Calculated properties

We ran r2SCAN on the magnesium zinc oxide MgZn2O3 [P-3m1, trigonal] and found that its mean electron mass is 0.28 m_e.
We ran r2SCAN on Ag2Mo3O12Se [P21/c, monoclinic] and found that its mean electron mass is 4.40 m_e.
We ran r²SCAN+U on SrCrP2O7 [P21/c] and found that its mean electron mass is 12.00 m_e.
When UH8C14O6 [C2/m] is calculated with r²SCAN+rVV10, the mean electron mass is 27.00 m_e.